First-principles data

1. gallium(III) phosphide (space group F-43m, no. 216), shear displacement of 1/2[1-10] across the (111) slip plane, in the shuffle set, with 10×10²⁰ free holes per cm³: r²SCAN (remark: not checked against measurements) γ_usf with in-plane atomic positions held fixed and relaxation along the plane normal 1527 mJ/m², u_max/u_slip on the γ-line, with relaxation only perpendicular to the slip plane 0.5, τ_max (relaxed only along the normal) 13.36 GPa
2. aluminum nitride (space group P63mc, no. 186), glide by [0001] on the (10-10) slip plane, between atomic planes 1.79 Å apart: LDA on r²SCAN geometries (remark: not checked against measurements; a relaxation didn't converge; the crystal came apart on this path, so it's no barrier to slip) γ_usf with in-plane atomic positions held fixed and relaxation along the plane normal 5496 mJ/m²
3. gallium(III) arsenide (space group F-43m, no. 216), shear displacement of 1/2[1-10] across the (111) slip plane, in the glide set: r²SCAN (remark: not checked against measurements) γus (normal and lateral relaxation) 1332 mJ/m², fraction of the full slip at which the generalized stacking fault energy peaks, also relaxed laterally 0.75
4. Y (space group P63/mmc), slip by 1/3[1-100] on (0001): PBEsol on r²SCAN geometries (remark: not checked against measurements) γ_usf with in-plane atomic positions held fixed and relaxation along the plane normal 165 mJ/m², generalised stacking fault energy at complete slip, with relaxation restricted to the normal direction 61.6 mJ/m²
5. InP (space group F-43m), slip by 1/2[1-10] on (111), in the shuffle set, under 2% tensile biaxial strain in the plane: LDA on r²SCAN geometries (remark: not checked against measurements) γus (normal and lateral relaxation) 872 mJ/m²
6. nickel disilicide (space group Fm-3m, no. 225), glide by [100] on the (001) slip plane, between atomic planes 1.31 Å apart, under 3% compressive strain along the plane's normal, counting the work against that constant stress: RPBE on r²SCAN geometries (remark: not checked against measurements) γus (normal and lateral relaxation) 1458 mJ/m²
7. zinc(II) sulfide (space group F-43m, no. 216), shear displacement of 1/6[11-2] across the (111) slip plane, in the glide set, under 2% compressive biaxial strain in the plane: PBEsol on r²SCAN geometries (remark: not checked against measurements) γ_usf with in-plane atomic positions held fixed and relaxation along the plane normal 875 mJ/m², generalised stacking fault energy at complete slip, with relaxation restricted to the normal direction 6.4 mJ/m²
8. silicon carbide (space group F-43m, no. 216), shear displacement of 1/2[1-10] across the (111) slip plane, in the glide set: HSE06 on r²SCAN geometries (remark: not checked against measurements; the cell has little or no gap) γ_usf with in-plane atomic positions held fixed and relaxation along the plane normal 9784 mJ/m²
9. cadmium metal (space group P63/mmc, no. 194), shear displacement of 1/3[2-1-10] across the (0001) slip plane: PBEsol on r²SCAN geometries (remark: not checked against measurements; the true top may lie between two points) γus (normal and lateral relaxation) 73.3 mJ/m²
10. ruthenium metal (space group P63/mmc, no. 194), shear displacement of 1/3[-1-123] across the (11-22) slip plane: PBEsol on r²SCAN geometries (remark: not checked against measurements) γus (normal and lateral relaxation) 2375 mJ/m²
11. indium(III) arsenide (space group F-43m, no. 216), shear displacement of 1/2[1-10] across the (111) slip plane, in the shuffle set, under 3% compressive strain along the plane's normal, counting the work against that constant stress: PBEsol on r²SCAN geometries (remark: not checked against measurements) γus (normal and lateral relaxation) 593 mJ/m²
12. beryllia (space group P63mc, no. 186), shear displacement of 1/3[-12-10] across the (10-10) slip plane, between atomic planes 0.78 Å apart, between its closer planes: HSE06 on r²SCAN geometries (remark: not checked against measurements) γus (normal and lateral relaxation) 2312 mJ/m²
13. GaN (space group P63mc), slip by 1/3[1-100] on (0001), in the glide set: PBEsol on r²SCAN geometries (remark: not checked against measurements) γ_usf with in-plane atomic positions held fixed and relaxation along the plane normal 1836 mJ/m², generalised stacking fault energy at complete slip, with relaxation restricted to the normal direction 43.4 mJ/m²
14. AuSn (space group P63/mmc, no. 194), shear displacement of 1/3[2-1-10] across the (01-11) slip plane, between atomic planes 1.30 Å apart: LDA on r²SCAN geometries (remark: not checked against measurements) γus (normal and lateral relaxation) 400 mJ/m²
15. beryllium (space group P63/mmc, no. 194), shear displacement of 1/3[-1-123] across the (11-22) slip plane: PBEsol on r²SCAN geometries (remark: not checked against measurements) γus (normal and lateral relaxation) 1850 mJ/m²
16. PdSi (space group Pnma), slip by [100] on (010), between atomic planes 1.72 Å apart, axes b < a < c: RPBE on r²SCAN geometries (remark: not checked against measurements) γ_usf with in-plane atomic positions held fixed and relaxation along the plane normal 1103 mJ/m²